First-principles data

4H-silicon carbide in P6$_3$mc, pair made of As at the Si position and Cl at the C position, on the hexagonal site of C and the hexagonal site of Si, net spin 0 μB at charge 0 and 1 μB at charge -1
functional: HSE06 hybrid DFT
remark: depends on the cell's size
trap level E$_t$ − E$_v$ (0/−): 3.11 eV
trap depth E$_c$ − E$_t$ (0/−): 0.03 eV

fluorite calcium fluoride, Re at the Ca position
functional: HSE06 hybrid DFT
remark: spin-orbit coupling matters here, and is left out; less sure for a partly filled d or f shell; the carriers may be the host's own; a charge may not be stable; the host's gap may be too narrow
trap level E$_t$ − E$_v$ (4+/3+): 0.92 eV
trap depth E$_c$ − E$_t$ (4+/3+): 8.53 eV

interstitial Zn in amorphous ZrSiO$_4$, mean over cells' lowest sites
functional: r2SCAN meta-GGA
remark: not checked against measurements; a learned potential made the glass
trap level E$_t$ − E$_v$ (2+/0): 3.27 eV

OH on S's site in free-standing monolayer PdS2 (pentagonal)
functional: r2SCAN+rVV10
remark: such values missed their lab check
trap level E$_t$ − E$_v$ (+/0): -0.21 eV
trap depth E$_c$ − E$_t$ (+/0): 1.65 eV
charge-state transition energy E(+1/0) on the absolute vacuum scale: -5.96 eV
trap level E$_t$ − E$_v$ (0/−): 0.93 eV
trap depth E$_c$ − E$_t$ (0/−): 0.51 eV
charge-state transition energy E(0/-1) on the absolute vacuum scale: -4.82 eV

monoclinic hafnium oxide, pair made of Lu at the Hf position and Cu in an interstitial position, in its lowest form at each charge
functional: DD-r2SCAN
remark: not checked against measurements
trap level E$_t$ − E$_v$ (+/0): 3.32 eV
pressure coefficient of ε(+1/0) − E$_V$: -2 meV/GPa
pressure derivative of the (+1/0) level depth below the conduction-band minimum: 10 meV/GPa

Ge$_4$SeS$_3$ in P$\bar{1}$, I at the Se position, an ordered alloy
functional: DD-RSH-CAM
remark: this method missed its lab check
trap level E$_t$ − E$_v$ (+/−): 1.40 eV
trap depth E$_c$ − E$_t$ (+/−): 0.17 eV

HZO in P$\bar{1}$, Ga at the Hf position, an ordered alloy
functional: r2SCAN with HSE06 band edges
remark: the host's gap may be too narrow; the carriers probably lie mostly on the host's atoms; this method missed its lab check
trap level E$_t$ − E$_v$ (+/−): 0.97 eV
trap depth E$_c$ − E$_t$ (+/−): 4.41 eV

interstitial Ti in amorphous HfAl$_2$O$_5$, mean over cells' lowest sites
functional: r2SCAN+rVV10 on r2SCAN geometries
remark: not checked against measurements; a learned potential made the glass
trap level E$_t$ − E$_v$ (4+/3+): 2.66 eV

aluminum nitride, pair made of Ca at the Al position and Ge at the Al position, in its lowest form at each charge
functional: r2SCAN meta-GGA
remark: not checked against measurements
trap level E$_t$ − E$_v$ (+/0): 0.25 eV
pressure coefficient of ε(+1/0) − E$_V$: 1 meV/GPa
pressure derivative of the (+1/0) level depth below the conduction-band minimum: 41 meV/GPa

Al$_7$BN$_8$ in Cm, Ir at the Al position, an ordered alloy, on the 4b site with 4 N neighbours at a mean 1.90 Å
functional: G₀W₀@r2SCAN + r2SCAN relaxation energies
remark: spin-orbit coupling matters here, and is left out; less sure for a partly filled d or f shell; an unsure finite-size correction; the host's gap may be too narrow; not converged with the cell's size; not checked against measurements
trap level E$_t$ − E$_v$ (3+/2+): 0.60 eV
trap level E$_t$ − E$_v$ (3−/4−): 4.82 eV

B1 lead sulfide, Ni in an interstitial position
functional: HSE06 hybrid DFT
remark: a lower state may be missing; spin-orbit coupling matters here, and is left out; less sure for a partly filled d or f shell; this method missed its lab check
trap level E$_t$ − E$_v$ (+/0): 0.71 eV
trap depth E$_c$ − E$_t$ (+/0): 0.09 eV
measured: PbS (Fm-3m): defect level below the conduction band 0.03 eV (for Ni, donor, interstitial, Hall effect)

IGZO in P2/m, pair made of a Ga-on-Zn antisite defect and a vacant In site, with its cations ordered, on the In site with 6 O neighbours at a mean 2.19 Å, net spin 1 μB at charge +1 and 2 μB at charge 0, in a metastable form at charge +1
functional: HISS
remark: may be a broken-symmetry spin state; one charge is never the lowest (negative U); the same atoms are lower as another defect; this method missed its lab check
trap level E$_t$ − E$_v$ (+/0): 1.13 eV
trap depth E$_c$ − E$_t$ (+/0): 2.91 eV

α-quartz silica in P3$_2$21, pair made of S at the O position and S at the O position, in its lowest form at each charge
functional: r2SCAN meta-GGA
remark: not checked against measurements
trap level E$_t$ − E$_v$ (2+/+): 0.65 eV

θ-alumina in C2/m, pair made of Mg at the Al position and a vacant O site, in its lowest form at each charge
functional: r2SCAN meta-GGA
remark: its two charges lie on unlike sites or axes; not checked against measurements
trap level E$_t$ − E$_v$ (+/−): 2.89 eV
pressure coefficient of ε(+1/-1) − E$_V$: -8 meV/GPa
pressure derivative of the (+1/-1) level depth below the conduction-band minimum: 53 meV/GPa

wurtzite BeO in P63mc, B on Be's site next to B on Be's site, in its lowest form at each charge
functional: r2SCAN meta-GGA
remark: the pair may not be bound; its two charges lie on unlike sites or axes; not checked against measurements
trap level E$_t$ − E$_v$ (2+/0): 5.21 eV
pressure coefficient of ε(+2/0) − E$_V$: 18 meV/GPa
pressure derivative of the (+2/0) level depth below the conduction-band minimum: 31 meV/GPa

bixbyite indium oxide, N in an interstitial position, net spin 1 μB at charge +4 and 0 μB at charge +3, in a metastable form at charge +3
functional: HSE06 hybrid DFT
remark: the same atoms are lower as another defect; the host itself traps this carrier about as well
trap level E$_t$ − E$_v$ (4+/3+): 0.39 eV
trap depth E$_c$ − E$_t$ (4+/3+): 2.21 eV

single added Mo atom in borophosphosilicate glass of composition B:P:Si = 3:2:14, mean over cells' lowest sites
functional: PBEsol on r2SCAN geometries
remark: not checked against measurements; the glass is a bond-switching model
trap level E$_t$ − E$_v$ (3+/2+): 0.40 eV
trap level E$_t$ − E$_v$ (2+/0): 1.59 eV

diamond (carbon), Be–vacancy pair, net spin 0 μB at charge 0 and 1 μB at charge -1
functional: r2SCAN meta-GGA
remark: this method missed its lab check
trap level E$_t$ − E$_v$ (0/−): 1.60 eV
trap depth E$_c$ − E$_t$ (0/−): 2.75 eV

A-type lanthanum oxide, Co at the La position, net spin 6 μB at charge +2 and 5 μB at charge +1
functional: DD-r2SCAN
remark: the same atoms are lower as another defect; the spin is unsure; the host itself traps this carrier about as well
trap level E$_t$ − E$_v$ (2+/+): 1.16 eV
trap depth E$_c$ − E$_t$ (2+/+): 4.87 eV

zinc-blende boron phosphide, Ir at the B position
functional: HSE06 hybrid DFT
remark: spin-orbit coupling matters here, and is left out; less sure for a partly filled d or f shell; a charge may not be stable
trap level E$_t$ − E$_v$ (2+/+): 0.28 eV
trap depth E$_c$ − E$_t$ (2+/+): 1.68 eV

Aurivillius-phase strontium bismuth tantalate in Cmc2$_1$, Pd in an interstitial position
functional: r2SCAN with HSE06 band edges
remark: a lower state may be missing; less sure for a partly filled d or f shell; a charge may not be stable; the host's gap is unsure
trap level E$_t$ − E$_v$ (+/0): 2.61 eV
trap depth E$_c$ − E$_t$ (+/0): 1.15 eV

Sb on W's site in free-standing monolayer 2H-WSe2
functional: HSE06 hybrid DFT
remark: a charge is only barely stable; such values missed their lab check
trap level E$_t$ − E$_v$ (+/0): 0.11 eV
trap depth E$_c$ − E$_t$ (+/0): 1.96 eV
charge-state transition energy E(+1/0) on the absolute vacuum scale: -5.36 eV

tetragonal strontium titanate, Rh at the Ti position, net spin 2 μB at charge +1 and 1 μB at charge 0
functional: HISS
remark: depends on the cell's size; may include a distortion of the host itself; this method missed its lab check
trap level E$_t$ − E$_v$ (+/0): 1.11 eV
trap depth E$_c$ − E$_t$ (+/0): 2.95 eV

ScAl7N8 in Cm, Ir on Sc's site, an ordered alloy
functional: G₀W₀@r2SCAN + r2SCAN relaxation energies
remark: spin-orbit coupling matters here, and is left out; less sure for a partly filled d or f shell; a charge may not be stable; an unsure finite-size correction; the host's gap may be too narrow; not converged with the cell's size; not checked against measurements
trap level E$_t$ − E$_v$ (3−/4−): 5.66 eV